First-principles data

With r2SCAN+U, we obtain for Li3NiF5 (Cm, No. 8) a density of 3.40 g/cm3.